Simulation summary

formula; system; functional; remark; restoring force on NH at 73.3 fs [eV/Å]; restoring force on NH at 87.17 fs [eV/Å]
non-crystalline Si2N2O carrying NH2 (1.7 per nm²), OH (3.4 per nm²) and NH (3.4 per nm²); recoil ejection of NH from the surface, 10.66 eV center-of-mass recoil of NH along the outward normal, with its N atom 1.94 Å below the highest atom and 2 N-Si bonds to the substrate, cell area 1.18 nm², T = 0 K, one trajectory; r2SCAN molecular dynamics; a learned potential made the glass; 0.03; 0.03